formula; symmetry; system; method; bulk modulus B0 [GPa]
HT-copper cyanide; R3m, rhombohedral; cell parameters taken from AgCN; MACE-MPA-0+D3(BJ) (machine-learned potential); 14
cubic NaAg2AlF6; Fm-3m, cubic; -; PET-MAD-S 1.6 (machine-learned potential); 70
rhombohedral KLiTlBi; R3m, rhombohedral; -; PBEsol; 17
rhombohedral LuInO3; R3c, rhombohedral; -; HSE06; 166